Compound  Symmetry  System  Theory  Calculated E_g [eV]
monoclinic Si₄GeSn₃  P2  +3% [010] uniaxial strain  DFT (LDA)  0.00
Ga₃Se₂S  -  atomically thin sheet, in-plane strain: +1.5%, biaxial  AM05  1.69